Formula, Symmetry, Method, Spectral width of the hyperbolic regime [eV], Mean interband ε″ (800–2500 nm)
MnZn2Ga, P4/mmm, DFT (r2SCAN), 0.00, 24